Calculations on an O atom (in C6H13O3V; bonded to V) of the adsorbed product of the step O-VO(OiPr)2* + H → O-VO(OiPr)(OCMe2)* + H2 (earlier: VO(OiPr)3 binds at O-H and loses OiPr as iPrOH) on α-cristobalite SiO2(101) with 4.9 single silanols per nm² (coverage 0.61 per nm²) with r²SCAN ΔSCF on r²SCAN+rVV10 geometries (remark: its lab check passed, but had no case like this; the product may have lower forms) yield an O 1s core ionization energy (relative to the vacuum level of the surface with no adsorbate, calibrated using one experimental peak) of 535.70 eV, an O 1s chemical shift referenced to the substrate's own O 1s line of -2.27 eV, an initial-state part of BE(O 1s) − BE(substrate O 1s) of -0.90 eV and an O 1s XPS shift due to final-state effects, measured from the substrate's own peak of -1.37 eV.
Calculations on a surface O atom (bonded to H and Zn, and to Al of the adsorbate; 0.2 Å above the adsorbate-free surface's top heavy atom) beside the adsorbed product of the step O-H* + AlMe2(OiPr) → O-AlMe(OiPr)* + CH4 on wurtzite ZnO(10$\bar{1}$0) hydroxylated to 3.0 terminal and 3.0 bridging OH plus 3.0 adsorbed H$_{2}$O per nm² (surface coverage 0.75 nm⁻²) with r²SCAN ΔSCF on r²SCAN+rVV10 geometries (remark: its lab check passed, but had no case like this; the product may have lower forms) yield an O 1s core ionization energy (relative to the vacuum level of the surface with no adsorbate, calibrated using one experimental peak) of 537.31 eV, an O 1s chemical shift referenced to the substrate's own O 1s line of 2.36 eV, an initial-state part of BE(O 1s) − BE(substrate O 1s) of 0.58 eV and an O 1s XPS shift due to final-state effects, measured from the substrate's own peak of 1.78 eV.
Calculations on a surface O atom (bonded to H and 2 Hf; donating an H bond to I; 0.1 Å above the adsorbate-free surface's top heavy atom) beside reacted HI (split into I (on Hf) and H (on O)) on clean monoclinic HfO$_{2}$($\bar{1}$11) slab (surface coverage 0.76 nm⁻²) with r²SCAN ΔSCF on r²SCAN+rVV10 geometries (remark: its lab check passed, but had no case like this; other products may be lower) yield an O 1s core ionization energy (relative to the vacuum level of the surface with no adsorbate, calibrated using one experimental peak) of 536.86 eV, an O 1s chemical shift referenced to the substrate's own O 1s line of 1.37 eV, an initial-state part of BE(O 1s) − BE(substrate O 1s) of 0.37 eV and an O 1s XPS shift due to final-state effects, measured from the substrate's own peak of 1.00 eV.
Calculations on a surface O atom (bonded to 3 Zr, and to Al of the adsorbate; 0.8 Å below the adsorbate-free surface's top heavy atom) beside intact adsorbed AlCl3 on hydroxylated monoclinic ZrO$_{2}$ ($\bar{1}$11) facet with 4.5 μ-OH groups per nm² (surface coverage 0.75 nm⁻²) with PBEsol ΔSCF on r²SCAN+rVV10 geometries (remark: its lab check passed, but had no case like this; a bond of the surface opens) yield an O 1s core ionization energy (relative to the vacuum level of the surface with no adsorbate, calibrated using one experimental peak) of 534.98 eV and an O 1s chemical shift referenced to the substrate's own O 1s line of 0.15 eV.
Calculations on a surface O atom (bonded to H and 2 La, and to Zr of the adsorbate; level with the adsorbate-free surface's top heavy atom; one of 2 alike) beside the adsorbed product of the step O-Zr(C5H5)(NMe2)2* + H2O → O-Zr(C5H5)(NMe2)(OH)* + HNMe2 (earlier: ZrCp(NMe2)3 binds at O-H and loses NMe2 as HNMe2) on hydroxylated (0001) slab of hexagonal La$_{2}$O$_{3}$ (OH coverage: 10.0 nm⁻²) (surface coverage 0.83 nm⁻²) with HSE06 ΔSCF on r²SCAN+rVV10 geometries (remark: its lab check passed, but had no case like this; one of several forms of this termination; the surface is metastable, as it has a lower form; the product may have lower forms; a little less sure, as it converged slowly) yield an O 1s core ionization energy (relative to the vacuum level of the surface with no adsorbate, calibrated using one experimental peak) of 534.42 eV.
Calculations on an O atom (in C6H17HfN2O; bonded to H and Hf) of the adsorbed product of the step O-Hf(NEtMe)3* + H2O → O-Hf(NEtMe)2(OH)* + HNEtMe (earlier: Hf(NEtMe)4 binds at O-H and loses NEtMe as HNEtMe) on amorphous InGaZnO$_{4}$ surface at a coverage of 6.9 OH per nm² (surface coverage 0.86 nm⁻²) with r²SCAN ΔSCF on r²SCAN+rVV10 geometries (remark: its lab check passed, but had no case like this; one small patch, and a learned potential made the glass; the surface is metastable, as it has a lower form; the product may have lower forms) yield an O 1s core ionization energy (relative to the vacuum level of the surface with no adsorbate, calibrated using one experimental peak) of 535.91 eV, an O 1s chemical shift referenced to the substrate's own O 1s line of 1.37 eV, an initial-state part of BE(O 1s) − BE(substrate O 1s) of -0.10 eV and an O 1s XPS shift due to final-state effects, measured from the substrate's own peak of 1.47 eV.
With r²SCAN ΔSCF on r²SCAN+rVV10 geometries, we obtain for an O atom (in C2F3O2; bonded to C, and to Ga of the surface; one of 2 alike) of the adsorbed product of the step OH* + CF3COOH → O2CCF3* + H2O on hydroxylated β-Ga2O3(010), with 5.8 terminal OH and 5.8 bridging OH per nm² (coverage 0.73 per nm²) (remark: its lab check passed, but had no case like this; the product may have lower forms) an O 1s core ionization energy (relative to the vacuum level of the surface with no adsorbate, calibrated using one experimental peak) of 537.52 eV, an O 1s chemical shift referenced to the substrate's own O 1s line of 1.78 eV, an initial-state part of BE(O 1s) − BE(substrate O 1s) of 0.86 eV and an O 1s XPS shift due to final-state effects, measured from the substrate's own peak of 0.92 eV.
Calculations on an O atom (in CH2O; bonded to C, and to 2 Rh of the surface) of the adsorbed product of the step OMe* → H2C=O* + H* (earlier: OMe is adsorbed alone) on Rh(111) (clean surface) (surface coverage 1.01 nm⁻²) with PBEsol ΔSCF on r²SCAN+rVV10 geometries (remark: the product may have lower forms) yield a binding energy of the O 1s photoemission line (zero at the Fermi level, calibrated using one measured line) of 530.74 eV.
Calculations on a surface O atom (bonded to H and 2 Al, and to Ta of the adsorbate; donating 2 H bonds to O; 0.1 Å above the adsorbate-free surface's top heavy atom; one of 2 alike) beside the adsorbed product of the step O-H* + Ta(NtBu)(NEt2)3 → O-Ta(NtBu)(NEt2)2* + HNEt2 on hydroxyl-covered (0001) face of alpha-Al$_{2}$O$_{3}$ bearing 15.3 bridged OH groups per square nanometre (surface coverage 0.73 nm⁻²) with PBEsol ΔSCF on r²SCAN+rVV10 geometries (remark: its lab check passed, but had no case like this; the product may have lower forms) yield an O 1s core ionization energy (relative to the vacuum level of the surface with no adsorbate, calibrated using one experimental peak) of 535.72 eV and an O 1s chemical shift referenced to the substrate's own O 1s line of 1.38 eV.